Simulation summary

Ti2ZnN (Cmcm, #63), (0 0 1)-oriented surface, 6.2 Å thick film by r2SCAN => computed band gap 0.00 eV
ZrNbMn4 (P-3m1, #164), (10-10)-oriented surface, 4.2 Å thick film by HSE06 => computed band gap 0.00 eV